Calculated properties

Calculations on ordered Sc2Hf0.5Zr0.5N2 (C2/m, No. 12) with DFT (r2SCAN) yield a mean distance from Zr to its 4 nearest neighbours of 2.284 Å and a mean distance from Hf to its 4 nearest neighbours of 2.250 Å.